4H-SiC [P63mc], vanadium (V, which isn't a vacancy) on Si's site next to interstitial C, 4H polytype, charge 0, spin 1/2, on the quasi-cubic site of Si, about Cs symmetry, nucleus: Si with 4 C at 1.86 to 1.90 Å, 3.11 Å from the atom with the most spin, mean of 2 alike | HSE06 | net unpaired spin inside the atomic Voronoi polyhedron 0.007 electrons | PAW-sphere s spin population of the atom 0.003 electrons | p contribution to the site's PAW-sphere spin magnetisation 0.004 electrons | d-orbital spin population in the atom's PAW sphere -0.001 electrons